Simulation summary

amorphous InGaZnO4 (a-InGaZnO4), O atom (bonded to 2 In, 1 Ga and 1 Zn; 3.59 Å from the defect) at interstitial H (charge -1; as a hydroxyl; nearest metals Ga at 2.5 Å, Ga at 2.7 Å, In at 2.8 Å, Ga at 3.2 Å and Zn at 3.2 Å) by HSE06 on r2SCAN geometries (remark: such values missed their lab check; a learned potential made the glass; it may ionize in a larger cell; metals trap two of the electrons, and in HSE06 such forms are almost never as stable as charge +1; includes a lasting rearrangement of the glass) → ¹⁷O quadrupolar coupling constant C_Q 2.75 MHz
α-cristobalite SiO2(101) with 4.9 single silanols per nm², etch step (*O)SiF3 + CF4(g) → *OCF3 + SiF4(g) (CF4 breaking the last Si-O back bond; once the site has reacted with 2 HF), 1.63 nm² cell by r2SCAN+rVV10 → E_HOMO of the reacted slab (E_vac = 0, any gas product removed) -8.10 eV, lowest unoccupied eigenvalue of the reacted slab, referenced to the vacuum level, with no gas-phase products present -1.44 eV, post-reaction outward dipole of the simulation cell minus that of the pre-reaction surface (any gas-phase product excluded) 0.15 e Å